DFT results

compound; symmetry; theory; mean spacing of the layers [Å]
Hf₂ZrSe₃Te₃; Cm; PBE+D3(BJ); 6.405
PbSnO₂; P2₁/m; rev-vdW-DF2; 4.986